c-indium(III) oxide, complex formed by a Zn dopant on an In site and a F dopant on an O site (ZnIn–FO), charge +1, spin 1/2, on the In site with 6 O at a mean 2.19 Å, about C1 symmetry, nucleus: In with 6 O at 2.17 to 2.22 Å, 2.22 Å from the atom with the most spin
functional: DD-PBE0 on HSE06 geometries
CQ(¹¹⁵In): 152 MHz
Voronoi spin population of the atom: -0.004 electrons